DFT results

We ran r²SCAN on the (100) half-Heusler HfIrSb surface (space group F-43m, #216) (terminated by a half layer of Ir over HfSb) and found that its outer atoms move out from slab middle (Ir) is -0.39 Å.

When the (11-20) surface of Ba4BiO6 (space group R-3c) (ending in half a plane of Ba2Bi2 over 2 O) is calculated with r²SCAN, the outer atoms move out from slab middle (Bi) is -0.11 Å and the outer atoms move out from slab middle (Ba) is 0.09 Å.